First-principles data

compound & symmetry & method & softest optical mode frequency at q = 0 (negative if unstable) [1/cm] \\
\hline
WPt3In2 & P4/mmm & HSE06 & 38.43 \\